{"formula": "B2 TaMo", "xc": "vdW-DF-cx", "heat of formation [eV per atom]": -0.19}
{"formula": "Ag6GaSb", "sg": "Pmm2", "xc": "SevenNet-l3i5 (machine-learned potential)", "heat of formation [eV per atom]": 0.01}